Computed values

We ran MACE-MPA-0 (machine-learned potential) on Pb3Nb2TiO9 (space group P-3m1, trigonal) and found that its bulk modulus B0 is 164 GPa.
When Zr4NiGaN2 (space group P-6m2, hexagonal) is calculated with PET-OMat-S (machine-learned potential), the bulk modulus B0 is 146 GPa.
When RuPtNi4Si6 (space group Pmm2) is calculated with r²SCAN, the bulk modulus B0 is 197 GPa.
When ScHOSe (space group P2_1/m, monoclinic) is calculated with r²SCAN, the bulk modulus B0 is 78 GPa.
When Co5NiCu (space group I4mm, tetragonal) is calculated with SevenNet-0 (machine-learned potential), the bulk modulus B0 is 197 GPa.
When anticotunnite dilithium sulfide is calculated with PET-OMat-S (machine-learned potential), the bulk modulus B0 is 40 GPa. Experiment gives it a bulk modulus of 137 GPa (anti-PbCl2 type).
When Ga2TeSe (space group P3m1, trigonal) is calculated with BEEF-vdW, the bulk modulus B0 is 15 GPa.
We ran LDA on bct elemental tin (space group I4/mmm, tetragonal) and found that its bulk modulus B0 is 57 GPa. When Sn (I4/mmm) is measured, the bulk modulus is 56.65 GPa (body-centered tetragonal, high-pressure phase, extrapolated to zero pressure, diamond anvil XRD).